Compound & Case & Method & Remark & Result \\
\hline
methylated a-SiO2 (SiOCH model) with 2.8 Si-CH3 and 1.4 OH per nm² & reaction O-H* + Ru(C6H6)(chd) → O-Ru(C6H6)(chd·H)* (Ru(C6H6)(chd) = (benzene)(1,3-cyclohexadiene)ruthenium) at a full inhibitor layer of acetic acid (bound by AcOH + OH* → C2H3O2* + H2O; 0.7 per nm²), 1.45 nm² cell, gas at 10 Pa & transition-state theory on ωB97M-V//r2SCAN+rVV10 & not checked against measurements; a spectator ligand has slipped on or left its metal; from a constrained structure, not a true saddle; one patch of a glass that a learned potential made; the slab may have a lower form; with estimated vibrations & Arrhenius activation energy Ea with the adsorbed state as initial state, T = 250 °C 2.30 eV; base-10 logarithm of the unimolecular rate constant from the adsorbed state in s⁻¹ at 250 °C -10.6; log10 kr (reverse reaction, kr in s⁻¹) at 250 °C 3.8; base-10 logarithm of the per-site forward rate in s⁻¹ at 250 °C, assuming no reverse reaction -18.9 \\
amorphous Si3N4 with 4.3 NH2 and 4.3 NH per nm², carrying the product of N-H* + Mo(NtBu)2(NMe2)2 → N-Mo(NtBu)2(NMe2)* + HNMe2 & reaction Mo(NtBu)2(NMe2)* + H2 → MoH(NtBu)2* + HNMe2, 2.33 nm² cell, gas at 10 Pa & transition-state theory on r2SCAN+rVV10 & not checked against measurements; its edge-sharing tetrahedra may be unusually reactive; one patch of a glass that a learned potential made; the adsorbed and transition states count from slightly different forms of the surface; the reference surface relaxed to a lower form; the slab has a lower form & Arrhenius activation energy Ea with the adsorbed state as initial state, T = 250 °C 1.31 eV; log10(A / s⁻¹) for the reaction from the adsorbed state at 250 °C 10.1; base-10 logarithm of the unimolecular rate constant from the adsorbed state in s⁻¹ at 250 °C -2.5 \\
bare Ru(0001) surface & reaction tBuCOOH → O2CtBu* + H* (by O-H scission; tBuCOOH = pivalic acid), 1.01 nm² cell, gas at 10 Pa & transition-state theory on rev-vdW-DF2//r2SCAN+rVV10 & this method missed its lab check on sticking probabilities & Arrhenius activation energy Ea with the adsorbed state as initial state, T = 250 °C 0.24 eV; base-10 logarithm of the unimolecular rate constant from the adsorbed state in s⁻¹ at 250 °C 10.6; log10 kr (reverse reaction, kr in s⁻¹) at 250 °C 0.4; decadic logarithm of the reaction probability per incident molecule at 250 °C 0.0 \\